According to HSE06, Tl₂Ti₃Sn(PO₄)₆ (R3) has an energy of formation of -2.44 eV/atom. At the r2SCAN level, ErMgPd (P-62m) shows an energy of formation of -0.71 eV/atom.